First-principles data

compound & symmetry & functional & volume-normalised absorption cross-section of a small spherical particle in water over 400–700 nm [μm²/μm³] & volume-normalised absorption cross-section of a small spherical particle in water over 700–1350 nm [μm²/μm³] \\
\hline
Ca3InGa3 & C2/m & r2SCAN meta-GGA & 17 & 5.5 \\
tetragonal hafnium tin germanide Hf5SnGe2 & I4/mcm & r2SCAN meta-GGA & 14 & 7.0 \\
hexagonal zirconium germanide Zr5Ge3 & P63/mcm & r2SCAN meta-GGA & 14 & 5.0 \\
orthorhombic intermetallic MgHf5Zn6 & Immm & r2SCAN meta-GGA & 13 & 4.5 \\